Simulation summary

With DFT-HSE06, we obtain for Er on Si's site in zinc-blende GeSi [F-43m] (with the pure elements as reservoirs) (remark: not converged with the cell's size; the guest's 4f shell is frozen; not checked against measurements) a formation energy with Fermi level at valence band top (charge +1) of 1.79 eV and a formation energy with Fermi level at valence band top (charge 0) of 2.01 eV. With r²SCAN+rVV10 with HSE06 band edges, we obtain for interstitial Ag in 2H-WSe2 [P63/mmc] (in the growth that favours it most, with chemical potentials relative to the elements of 0 eV for Ag) (remark: a lower state may be missing; not checked against measurements) a formation energy with Fermi level at valence band top (charge +1) of 1.37 eV, a formation energy with Fermi level at valence band top (charge 0) of 2.80 eV and a formation energy with Fermi level in mid gap of 2.12 eV. Calculations on a Hf substitutional on Ga (Hf_Ga) in cubic gallium arsenide (under the most favourable growth conditions for the dopant, Δμ_Hf = -2.08 eV and Δμ_Ga = -0.68 eV relative to the elemental phases) with r²SCAN with HSE06 band edges (remark: not checked against measurements) yield a formation energy with Fermi level at valence band top (charge +1) of 1.33 eV, a formation energy with Fermi level at valence band top (charge 0) of 2.60 eV, a formation energy with Fermi level at valence band top (charge -1) of 4.37 eV and a formation energy with Fermi level in mid gap of 2.01 eV. With r²SCAN with HSE06 band edges, we obtain for a Hf substitutional on Ge (Hf_Ge) in argutite (germanium dioxide) (under the most favourable growth conditions for the dopant, Δμ_Hf = -6.07 eV and Δμ_Ge = 0 eV relative to the elemental phases) (remark: not checked against measurements) a formation energy with Fermi level at valence band top (charge 0) of 1.40 eV and a formation energy with Fermi level in mid gap of 1.40 eV.